Formula  Symmetry  Theory  Result
AgVF6  C2/m  r2SCAN meta-GGA  ΔE(VB1–VB2) 0.09 eV
monoclinic TlCuRuCl$_6$  P2$_1$, no. 4  HSE06 hybrid DFT  highest Ru on-site moment magnitude within atom-centered spheres 0.73 μ_B; highest Cu on-site moment magnitude within atom-centered spheres 0.65 μ_B
tetragonal Ba$_2$CaAu$_4$Ga$_3$  P-4m2, no. 115  r2SCAN meta-GGA  Ba 5p orbital occupancy per atom 6.0; occupied Ba 5p band centre relative to E$_F$ -13.78 eV; Au 5d orbital occupancy per atom 9.7; occupied Au 5d band centre relative to E$_F$ -4.82 eV; Ga 4s orbital occupancy per atom 1.6; occupied Ga 4s band centre relative to E$_F$ -6.07 eV
monoclinic Ti$_4$Cr$_2$Zn$_3$C$_3$  C2/c, no. 15  r2SCAN meta-GGA  DOS at E$_F$ 0.40 per eV per atom
trigonal Y$_3$GaAl$_2$  P-3m1, no. 164  r2SCAN meta-GGA  average Y Bader charge 1.37 e; average Ga Bader charge -1.48 e; average Al Bader charge -1.31 e
monoclinic YZrSe$_3$  C2, no. 5  r²SCAN+rVV10  ω$_p$ 3.10 eV; root-mean-square Fermi velocity 4.49 ×10⁵ m/s; resistivity–mean free path product (ρλ) 24.0 ×10⁻¹⁶ Ω m²; minimum plasma energy ħω_p 2.12 eV; largest intraband plasma frequency 3.54 eV; ρλ product along the best axis 19.0 ×10⁻¹⁶ Ω m²
tetragonal Ba$_5$PdSe$_4$  I4/mmm, no. 139  r²SCAN+rVV10  distance to the convex hull 43 meV/atom; cohesive energy 4.62 eV/atom; crystal density 5.18 g/cc
TlPaSe3  R-3  r²SCAN+rVV10 shifted to the HSE06 gap  RI at 589 nm (polarization ⊥ c) 3.51; refractive index at 589 nm for light polarized along c 3.31